Calculated properties

| crystal | space group | system | functional | result | experiment |
|---|---|---|---|---|---|
| CaLa$_{2}$Cu$_{2}$Al$_{7}$ | C2/m, No. 12 | - | hybrid DFT (HSE06) | N(E) within ~0.4 eV of E$_{F}$ 0.346 states/eV per atom | - |
| ordered Ta$_{0.875}$Nb$_{0.125}$ | I4/mmm, No. 139 | - | r²SCAN+rVV10+SOC | N(E) within ~0.4 eV of E$_{F}$ 1.304 states/eV per atom | - |
| Ti$_{2}$ZnN MAX phase | - | substitutional chromium impurity at the zinc site, 1 of 8 replaced | r²SCAN+rVV10 | N(E) within ~0.4 eV of E$_{F}$ 0.527 states/eV per atom; spin polarization near E$_{F}$ 4.89 %; net spin magnetic moment per cell 3.045 μB; largest atomic spin magnetic moment 3.471 μB | - |
| W$_{3}$Ge | Pm$\bar{3}$n, No. 223 | neutral tungsten-on-germanium antisite defect, 32 atoms per supercell | hybrid DFT (HSE06) | N(E) within ~0.4 eV of E$_{F}$ 0.431 states/eV per atom | - |
| MoCoPt14 | P4/mmm | - | optPBE-vdW | N(E) within ~0.4 eV of E$_{F}$ 1.231 states/eV per atom; spin polarization near E$_{F}$ -9.50 %; largest atomic spin magnetic moment 2.016 μB | - |
| LaNi6Si4 | P-6m2 | neutral Si vacancy (9-fold site), 33-atom cell | r²SCAN+rVV10 | N(E) within ~0.4 eV of E$_{F}$ 0.542 states/eV per atom | - |
| RhPt$_{2}$Ga$_{2}$ | P$\bar{3}$m1, No. 164 | neutral gallium-on-platinum antisite defect, 45 atoms per supercell | DFT-PBEsol | N(E) within ~0.4 eV of E$_{F}$ 0.251 states/eV per atom | - |
| LaZnHfAs3 | P21/m | - | AM05 | N(E) within ~0.4 eV of E$_{F}$ 0.151 states/eV per atom | - |
| GdB4 | P4/mbm | - | hybrid DFT (HSE06) | N(E) within ~0.4 eV of E$_{F}$ 0.097 states/eV per atom; spin polarization near E$_{F}$ -9.15 %; largest atomic spin magnetic moment 7.023 μB | ordered moment 7.14 μB (single crystal, for Gd, low temperature, 11B-enriched, spherical neutron polarimetry) |
| Sc$_{5}$Ti$_{3}$N$_{8}$ | R$\bar{3}$m, No. 166 | substitutional indium impurity at the scandium site (site 1 of 3), x_In = 10% | DFT-PBEsol | N(E) within ~0.4 eV of E$_{F}$ 0.257 states/eV per atom | - |
| ordered Zr$_{0.5}$Ti$_{0.5}$Au$_{3}$ | C2/m, No. 12 | - | vdW-DF-C09 | N(E) within ~0.4 eV of E$_{F}$ 0.630 states/eV per atom | - |
| MgRh$_{2}$Pt | P4/mmm, No. 123 | substitutional ruthenium impurity at the rhodium site, 1 of 16 replaced | DFT (r2SCAN) | N(E) within ~0.4 eV of E$_{F}$ 0.796 states/eV per atom | - |
| Ti$_{2}$Hf$_{3}$C$_{3}$N$_{2}$ | R3m, No. 160 | neutral carbon vacancy (site 3 of 3), 40 atoms per supercell | DFT-PBEsol | N(E) within ~0.4 eV of E$_{F}$ 0.278 states/eV per atom | - |
| TaCrGa | C2/m, No. 12 | - | r²SCAN+rVV10 | N(E) within ~0.4 eV of E$_{F}$ 0.664 states/eV per atom | - |
| Pd | Cmcm | - | DFT-PBEsol | N(E) within ~0.4 eV of E$_{F}$ 1.805 states/eV per atom | - |
| Ti$_{4}$C$_{3}$S | P6$_{3}$/mmc, No. 194 | - | DFT (LDA) | N(E) within ~0.4 eV of E$_{F}$ 0.278 states/eV per atom | - |